Within r2SCAN meta-GGA, SrB4N5H (P21/c) is found to have a formation energy of -1.21 eV per atom.
Y4BiSb3 (P63/mmc) was studied in r2SCAN meta-GGA, where its formation energy equals -1.32 eV per atom.